Calculated properties

Task: estimate the r2SCAN meta-GGA result for W2MoTaN4 (space group P3m1, no. 156).
Answer: density of states within about 0.2 eV of the Fermi level 0.309 states/eV per atom